Computed values

Ag2AsS3 [Imm2]; DFT-PBEsol; bulk elastic modulus: 58 GPa
La2Rh3CuAl4 [P-4m2], Pt substituting for Rh (4-fold site), 1 in 12; SevenNet-l3i5 (machine-learned potential); ΔE_sub: -0.7 eV
monoclinic Hf3S2Se2Te2 [C2, No. 5], 2D sheet, layer count 1; HSE06+D3; calculated direct gap E_g,dir: 1.889 eV
rhombohedral NaCrSe2 [R3m, No. 160]; SevenNet-0 (machine-learned potential); lowest ω_opt(Γ) (< 0 if imaginary): 107.8 cm-1
trigonal BaMo2O6 [P-31m, No. 162]; DFT-PBEsol; ΔH_f: -2.3 eV/atom
cubic K3CrH6(110) [Fm-3m, No. 225], film 11.9 angstroms in thickness; HSE12s; largest single-site spin moment (m_max): 2.467 μ_B
orthorhombic HfZr2N(100) [Immm, No. 71], film 9.9 angstroms in thickness; DFT-PBEsol; specific surface energy: 2.4 J/m²
Nb5GaSn2 [C2/c], neutral Sn vacancy, 32-atom cell, from the pure elements; DFT (r2SCAN); defect formation enthalpy ΔH_f: 3.4 eV
orthorhombic Sc5BiTe4(010) [Immm, No. 71], film 8.8 angstroms in thickness; SevenNet-l3i5 (machine-learned potential); specific surface energy: 0.3 J/m²
tetragonal NbRhPtCu [I-4m2, No. 119]; DFT (r2SCAN); density of states within about 0.2 eV of the Fermi energy: 0.407 states/eV per atom; average Fermi velocity: 5.815 10⁵ m/s
tetragonal Cd4Zr3ScBi4 [I-42m, No. 121]; MACE-MPA-0 (machine-learned potential); ΔH_f: -0.2 eV/atom
triclinic AsSeS [P1, No. 1], neutral missing arsenic atom (v_As) (site 2 of 2), periodic cell with 36 atoms; HSE06+D3(BJ); calculated maximum gap around the Fermi energy: 1.312 eV; calculated highest occupied to lowest unoccupied eigenvalue gap: 0.000 eV
tetragonal Ni3CuAl2(110) [P4/mmm, No. 123], film 6.1 angstroms in thickness; HISS (remark: doubtful: it includes the strain energy of another functional's geometry); specific surface energy: 1.7 J/m²
orthorhombic HfW2RuO8(010) [Cmm2, No. 35], film 6.9 angstroms in thickness; DFT (r2SCAN); work function φ: 4.9 eV
cubic CrGa4 [Im-3m, No. 229], neutral missing gallium atom (v_Ga), Ga-rich environment, 25 atoms per supercell; hybrid DFT (HSE06) (remark: doubtful: it includes the strain energy of another functional's geometry); defect formation enthalpy ΔH_f: 3.4 eV
tetragonal ZrTaSi(100) [P4/nmm, No. 129], film 7.6 angstroms in thickness; HISS; work function φ: 4.1 eV
tetragonal PtHg(110) [P4/mmm, No. 123], film 12.6 angstroms in thickness; DFT (r2SCAN); specific surface energy: 1.0 J/m²
trigonal Ca3Mg2Cu2P4 [P-3m1, No. 164], neutral missing copper atom (v_Cu), periodic cell with 33 atoms; TASK (remark: doubtful); total magnetic moment per cell: 0.250 μ_B; largest single-site spin moment (m_max): 0.034 μ_B
Cd3Zn2Se3TeS [Cm]; PBEsol+D3(BJ); electron band mass: 0.07 m_e
r-TiAl2, molybdenum at the aluminum position (Mo_Al) (next to 8 Al and 4 Ti), 1 out of 16; DFT-PBEsol; density of states within about 0.4 eV of the Fermi energy: 0.508 states/eV per atom
Zr5TaRu8AlGa [P2/m]; hybrid DFT (HSE06); density of states within about 0.4 eV of the Fermi energy: 0.210 states/eV per atom; E_mix (ref. Zr5TaRu8Ga2 and Zr5TaRu8Al2, both P2/m): -0.260 meV/atom
monoclinic Mg2Cd3Zn3O8 [Pm, No. 6], neutral zinc antisite on the magnesium site (Zn_Mg) (site 1 of 2), periodic cell with 32 atoms; r²SCAN+rVV10; calculated maximum gap around the Fermi energy: 0.840 eV; calculated highest occupied to lowest unoccupied eigenvalue gap: 0.840 eV
trigonal Nb2C [P-3m1, No. 164], strontium at the niobium position (Sr_Nb), 1 out of 18; r²SCAN-L (remark: doubtful: it includes the strain energy of another functional's geometry); ΔE_sub: 4.4 eV
Cu3Au-type MnPt3(311), film 3.5 angstroms in thickness; DFT (LDA) (remark: doubtful: it includes the strain energy of another functional's geometry); specific surface energy: 2.8 J/m²